Computed values

Y$_2$NBi (space group P4/nmm), under biaxial strain of +2% in the (110) plane, other dimensions fixed; r2SCAN+SOC; computed band gap E$_g$: 0.00 eV
Ti4GaSn (space group P-6m2); PET-OMAD-S (machine-learned potential); polycrystalline shear modulus in the Voigt-Reuss-Hill approximation: 55.54 GPa; Hill-averaged Young's modulus: 144.8 GPa; elastic constant C$_{11}$: 203.0 GPa; elastic constant C$_{12}$: 125.5 GPa; elastic constant C$_{13}$: 45.85 GPa; elastic constant C$_{33}$: 264.8 GPa
Na2AcLaSe4 (space group P2/m); r2SCAN; mean bond length between the La site and its 6 nearest neighbours: 3.037 Å
Au$_2$AgSn$_3$In$_2$ (space group P-4m2); PBEsol (remark: without LO-TO splitting); maximum zone-center phonon frequency (no LO-TO splitting): 126 cm⁻¹
CaZrCo$_2$ (space group P4/mmm); r2SCAN; density of electronic states g(E) within roughly 0.2 eV on either side of the Fermi level: 0.619 states/eV per atom; Fermi velocity averaged over the Fermi surface: 3.929 10⁵ m/s; spin polarization near the Fermi level: -16.27 %; largest atomic spin magnetic moment: 1.197 μ_B
WVSiGe$_3$ (space group Cm); r2SCAN; density of electronic states g(E) within roughly 0.2 eV on either side of the Fermi level: 0.347 states/eV per atom; Drude ħω_p (rms average over x, y and z): 3.735 eV; direction-averaged ρλ: 17.03 10⁻¹⁶ Ω m²
MgAgZn2 (space group I-4m2); PET-OMat-S (machine-learned potential); lowest optical-branch frequency at the BZ center (negative for an imaginary mode): 100.8 cm⁻¹
Fe3Si (space group Fm-3m), -2.4% uniaxial strain along [001]; LDA+SOC; magnetic moment: 1.19 μB/atom [experiment: unstrained Fe3Si (D0_3 (AlFe3 type), Fm-3m): saturation moment per atom = 1.21 μB (6.5 K)]
NaCaLuH$_6$ (space group P-6), 5 GPa; HSE06; relative volume change: -8.115 %
Ga$_4$N$_3$As (space group P3m1), biaxially strained by -1.5% in the (10-10) plane; r2SCAN+D3(BJ)-ATM; density of electronic states g(E) within roughly 0.2 eV on either side of the Fermi level: 0.078 states/eV per atom; ⟨σ$_∥$⟩ (tension positive): -4.126 GPa
Pd4Ag4AlGa (space group Cmmm); PBEsol; mass density: 10.45 g/cm^3; mean nearest-neighbour distance: 2.681 Å; a: 4.080 Å; b lattice parameter: 18.27 Å; c-axis lattice parameter: 4.068 Å; average distance from Al to its 12 nearest neighbors: 2.674 Å
CdAlSbSe (space group R3m); DD-RSH-CAM; computed band gap E$_g$: 1.41 eV
HgSb$_2$Se$_2$Cl$_2$ (space group C2/m), biaxially strained by +1.6% in the (001) plane; HSE06; computed direct gap E$_g$,dir: 1.456 eV
Zr2TeSe (space group Imma); r2SCAN; formation energy: -1.19 eV/atom
Mg2RuPtCu4 (space group I4/mmm); SevenNet-l3i5 (machine-learned potential); elastic constant C$_{44}$: 77.12 GPa; Poisson's ratio ν$_H$ in the Hill approximation: 0.329; polycrystalline longitudinal elastic wave velocity v$_l$: 4.716 km/s; polycrystalline transverse sound velocity: 2.379 km/s; θ$_D$ from the mean sound velocity: 329.6 K
Pb6S2Te3Se (space group Cm); r2SCAN; formation energy: -0.58 eV/atom
Ag$_2$ZnSiTe$_4$ (space group I-42m); SevenNet-l3i5 (machine-learned potential); volume per atom: 30.8 Å³/atom
Hf$_3$S (space group R-3c); HSE12s+SOC; volume per atom: 20.8 Å³/atom
rock-salt magnesium selenide, under uniaxial strain of -3% in the [111] direction, other dimensions fixed; PBEsol; elastic strain energy: 8.135 meV/atom; uniaxial stress (+ tensile, − compressive): -3.850 GPa
stannite Ag2ZnGeS4; HSE12s; CBM effective mass: 0.21 mₑ
Ge$_3$Pb$_3$C$_2$ (space group R3m); BEEF-vdW; formation energy: 0.58 eV/atom
SrH$_4$O$_2$BrCl (space group Cm); PBEsol; computed band gap E$_g$: 4.90 eV
Ba$_2$N$_2$Br (space group C2/c); PET-MAD-S 1.6 (machine-learned potential); formation energy: -1.42 eV/atom
MgTl$_2$Cl$_4$ (space group C2/m); r2SCAN+SOC; formation energy: -1.55 eV/atom